Calculations on the reaction W-O + H2O → W-OH + H-O of one molecule with one W-O bond in a-WO3 (transition-state structure at one low-product-energy W–O bond of 1.84 Å, attacked W with 4 O neighbours, leaving O with 2 W neighbours, bond angle 122° to it at the leaving O) with r2SCAN+rVV10 (remark: a learned potential made the glass; other bonds change too; its cells are open ones, with large voids) yield a net Bader charge of the tungsten atom under attack of 2.94 e, an atoms-in-molecules (AIM) net charge of the leaving oxygen of -1.18 e, a partial charge (Bader) on the molecule's O of -1.20 e and a Bader effective charge of the H atom that undergoes transfer of 0.66 e.